Computed values

Compound, System, Functional, Remark, Harm. freq. [cm-1], Harmonic local-mode frequency with boron-10 substituted for the defect's boron-11 atom [cm-1], ν̃_harm (¹⁴N → ¹⁵N at the defect's N) [cm-1]
low quartz (silicon(IV) oxide), "N_O-B_Si complex, charge +1, C1 symmetry, local vibrational mode: the 3rd highest of 3, shared by the defect's N and B, in a phonon gap", r²SCAN, "its lab check passed, but had no case like this", 994, 1008, 981